compound; space group; method; remark; top zone-centre optical mode [cm-1]
RbYCdAs2 (rubidium yttrium cadmium arsenide); #36; PET-OMat-S (machine-learned potential); without LO-TO splitting; 203
GaAlBi2; P3m1; DFT (PBEsol); without LO-TO splitting; 286
NiCuAl intermetallic; #8; PET-OMat-S (machine-learned potential); without LO-TO splitting; 335
Ti2ZrCN2; P3m1; PET-OMat-S (machine-learned potential); without LO-TO splitting; 621
PdNi3 intermetallic; #11; MEAM (force field); without LO-TO splitting; 282
Ga2Al2As3Sb; #160; PET-OMat-S (machine-learned potential); without LO-TO splitting; 355
Al3PN2; #36; PET-OMAD-S (machine-learned potential); without LO-TO splitting; 669
CdZn3O4 (cadmium zinc oxide); #8; DFT (PBEsol); without LO-TO splitting; 535
PtNiGeSi; P21/m; DFT (PBE); without LO-TO splitting; 358
Sn2SiGe3; #156; PET-MAD-S 1.6 (machine-learned potential); without LO-TO splitting; 367
SnPtS2Se2; #12; SevenNet-0+D3(BJ) (machine-learned potential); without LO-TO splitting; 296
Bi2Sb2STe5; #6; MACE-MPA-0+D3(BJ) (machine-learned potential); without LO-TO splitting; 210
FeCoNi intermetallic; #107; PET-OMat-S (machine-learned potential); without LO-TO splitting; 259
RhCo intermetallic; #187; PET-OMat-S (machine-learned potential); without LO-TO splitting; 256
InAlS3 (indium aluminum sulfide); #161; DFT (PBEsol); without LO-TO splitting; 368
In2Sb2S3Te3; #8; PET-OMat-S+D3(BJ) (machine-learned potential); without LO-TO splitting; 276
In2PBr; Pmn21; DFT (PBEsol); without LO-TO splitting; 320
Cd2Hg3Se2Te3; #8; DFT (PBE); without LO-TO splitting; 163
CrCS; Pmn21; SevenNet-l3i5 (machine-learned potential); "doubtful: it relaxed to a cell whose proportions differ from the given one's by over 8%; without LO-TO splitting"; 844
InGa2Sb3; Imm2; DFT (PBE); without LO-TO splitting; 203
CoZn; P6/mmm; PET-OMat-S (machine-learned potential); without LO-TO splitting; 298
Ni2GeSi; Pmn21; DFT (PBE); without LO-TO splitting; 379
InGaSbBi; #160; PET-MAD-S 1.6 (machine-learned potential); without LO-TO splitting; 187
Hf2Zr3N5 (hafnium zirconium nitride); #12; MACE-MPA-0 (machine-learned potential); without LO-TO splitting; 481
InAlO3 (indium aluminum oxide); #161; DFT (PBEsol); without LO-TO splitting; 677
Mn2AuAl; Pmmm; PET-OMat-S (machine-learned potential); without LO-TO splitting; 285
TiMoN2 (titanium molybdenum nitride); #187; PET-OMAD-S (machine-learned potential); without LO-TO splitting; 605
strontium nitride fluoride (Sr2NF); #166; SevenNet-l3i5+D3(BJ) (machine-learned potential); without LO-TO splitting; 396
Ga5As4Sb; #8; DFT (PBE); without LO-TO splitting; 253
Rb4PCl; #31; PET-OMat-S (machine-learned potential); without LO-TO splitting; 157
MnSnGe; P4/nmm; DFT (PBE); "not the ground state; without LO-TO splitting"; 201
CoCuAl2 intermetallic; #123; DFT (PBEsol); without LO-TO splitting; 362